First-principles data

gamma-Si3N4 in Fd-3m was studied in LAK, where its energy per atom referenced to the P63/m structure equals 240.1 meV/atom.